DFT results

According to WC, ordered Hf0.5Ti0.5B2 (P6/mmm, hexagonal) has a theoretical band-gap energy of 0.00 eV.
At the DFT-HSE06 level, InBNP (P3m1, trigonal) shows a theoretical band-gap energy of 0.62 eV.